Crystal  Symmetry  Case  experimental value  Theory  Remark  Result
monoclinic Sr3Si2As4  C2/c  C incorporated on the As sublattice (C_As), 8f (0.25, 0.2, 0.28)  -  r2SCAN+rVV10 with HSE06 band edges  further charges may be stable  number of unpaired electrons in the 0 charge state 1; number of unpaired electrons in the -1 charge state 0.00
orthorhombic CsTbZnSe3  Cmcm  antisite Tb on the Cs sublattice (Tb_Cs), at the chemical potential limit most favorable to the defect  -  r2SCAN+rVV10 with HSE06 band edges  further charges may be stable  formation energy (EF = Eg/2) 2.28 eV
hexagonal LuAgPb  P-62m  (10-10) facet, outermost layer half a layer of LuAgPb, subsurface Ag  -  r²SCAN  -  mean in-plane tensile surface stress 0.4 N/m
monoclinic Y2CrO6  C2/c  (001) facet, outermost layer YO, subsurface O, from the bulk band edges  -  r²SCAN  -  electron affinity χ 4.10 eV
W0.25Mo0.75  Im-3m  random-alloy phase  -  r²SCAN  -  average volume per atom 15.7 Å3/atom
cubic perovskite SrSiO3  -  N incorporated on the O sublattice (N_O)  -  r2SCAN with HSE06 band edges  -  number of unpaired electrons in the +1 charge state 2; number of unpaired electrons in the 0 charge state 1; number of unpaired electrons in the -1 charge state 0.00
Cd4TeSe3  Pmm2  (001) surface, ending in half a plane of Cd over TeSe, from the bulk band edges  -  HSE  -  electron affinity χ 4.32 eV
tetragonal SrTiO3  P4mm  (100) facet, outermost layer half a layer of TiO2, subsurface SrO, from the bulk band edges  SrTiO3 (Pm-3m): electron affinity = 3.9 eV  HSE  -  electron affinity χ 3.07 eV
antiperovskite La3InO  -  (111) facet, outermost layer half a layer of O, subsurface La3In  -  r2SCAN+rVV10  -  work function 3.26 eV
tetragonal ordered Hg0.25Cd0.75Te  I-42m  Li incorporated on the Hg sublattice (Li_Hg)  -  HSE  -  (−/0) level relative to the valence band maximum 0.04 eV; (−/0) level's depth below the conduction band minimum 1.11 eV
monoclinic C4H2CuN2O2  C2/c  -  -  HSE  -  calculated bandgap in the monolayer limit 3.91 eV
huntite-type NdGa3(BO3)4  -  N incorporated on the O sublattice (N_O), Wyckoff site 9e at 0.59, 0, 0.5, growth conditions giving the lowest defect formation energy  -  r2SCAN with HSE06 band edges  further charges may be stable  formation energy (EF = Eg/2) 1.66 eV
ErTiGe  P4/nmm  (001) surface, ending in Er over Ge  -  r²SCAN  -  surface formation energy 0.88 J/m2
monoclinic HfO2  P21/c  F on O's site next to interstitial N  -  HSE  F_O–N_i(-2) can rearrange into a lower defect; F_O–N_i can rearrange into a lower defect  total magnetization for charge state q = -2 0 Bohr magnetons
monoclinic SrBON  P21/c  (10-2) facet, outermost layer O, subsurface B, from the bulk band edges  -  HSE  -  electron affinity χ 0.62 eV
Sc2Te3  P21/m  (10-1) surface, ending in Te over Te and Sc, from the bulk band edges  -  r2SCAN+rVV10  -  electron affinity χ 4.67 eV
Rb2WS4  Pnma  (100) surface, ending in RbS2 over S, half a plane of W and Rb  -  r2SCAN+rVV10  -  calculated band gap at the surface 1.74 eV
tetragonal LaRh2Ge2  I4/mmm  (101) facet, outermost layer La, subsurface Rh  -  r²SCAN  -  work function 2.22 eV
Sn(SO3)2  P21/c  Cr on Sn's site  -  r2SCAN with HSE06 band edges  further charges may be stable  number of unpaired electrons in the 0 charge state 2; number of unpaired electrons in the -1 charge state 3
Sr2MnGe2O7 melilite  -  (110) facet, outermost layer Sr, subsurface 2 O, from the bulk band edges  -  HSE  -  E_vac − E_VBM 5.15 eV
CuAu-I ordered In0.5Ga0.5As  -  Si incorporated on the In sublattice complexed with a Ga vacancy defect (Si_In–v_Ga), ordered mixed crystal  -  r²SCAN  Si_In–v_Ga can rearrange into a lower defect  (2−/−) level relative to the valence band maximum 0.24 eV
rhombohedral LaGaO3  R-3c  La vacancy  -  r2SCAN with HSE06 band edges  further charges may be stable  no-phonon line energy for electron trapping by the defect in charge state -2 4.12 eV; E_rel (e⁻ capture at q = -2) 1.11 eV; mean phonon energy Eph for capture of an electron by the -2 charge state 51 meV; lower bound on the Huang–Rhys factor S for electron capture in charge state -2 21.6; classical ΔEb for nonradiative electron capture at charge -2 2.05 eV; photoluminescence peak energy for radiative recombination of a conduction-band electron with the defect in charge state -2 3.01 eV
tetragonal ScRuSn  I4/mmm  (105) facet, outermost layer Sc, subsurface Sn, Ru and Sc and, on the other side, outermost layer Sn, subsurface Sc, Ru and Sn  -  r²SCAN  -  γ_avg 1.38 J/m2; mean tensile surface stress τ (in-plane average) 0.7 N/m
B19 TiPd  Pmma  (001) surface, ending in Pd over Ti  -  r²SCAN  -  work function 4.42 eV
θ-Al2O3  -  migration of the Li interstitial, q = +1  -  r²SCAN  this method missed its lab check  migration barrier along [0 1 0] 0.38 eV
monoclinic In3SbSe6  P21/m  Se vacancy defect (v_Se), crystallographic site 2e, x/a = 0.64, y/b = 0.25, z/c = 0.06  -  DD-RSH-CAM  further charges may be stable; By its imaginary polar vibration the perfect crystal would distort at 0 K, and these numbers are for the undistorted form  (0/2+) level relative to the valence band maximum 0.59 eV; (0/2+) level's depth below the conduction band minimum 0.56 eV
tetragonal Cd3BeS4  I-42m  antisite S on the Cd sublattice (S_Cd), crystallographic site 2a located at 0, 0, 0  -  r2SCAN with HSE06 band edges  further charges may be stable  number of unpaired electrons in the +3 charge state 1; number of unpaired electrons in the +1 charge state 1; number of unpaired electrons in the 0 charge state 0.00; number of unpaired electrons in the -1 charge state 1; number of unpaired electrons in the -2 charge state 0.00
ZnSe2O5  Pbcn  Zn vacancy, in equilibrium with the phases into which the crystal would decompose  -  r2SCAN with HSE06 band edges  -  formation energy (EF = Eg/2) 0.73 eV
tetragonal AgCd2GaS4  I-42m  (110) facet, outermost layer S, subsurface 2 Cd, from the bulk band edges  -  r²SCAN  -  electron affinity χ 4.66 eV
monoclinic Y2CuZn2  C2/m  (001) facet, outermost layer Zn, subsurface Cu  -  r²SCAN  -  out-of-plane displacement of outer zinc atoms (positive away from the slab centre) -0.17 Å
tetragonal Ag2AlBSe4  I-4  (102) facet, outermost layer 2 Se, subsurface Ag2AlBSe, from the bulk band edges  -  r²SCAN  -  E_vac − E_VBM 5.82 eV
MgO  -  Ga incorporated on the Mg sublattice complexed with Ga incorporated on the Mg sublattice (Ga_Mg–Ga_Mg)  -  r²SCAN  -  lowest energy found relative to the nearest-neighbour configuration for defects 4.21 Å apart in charge state +2 -0.02 eV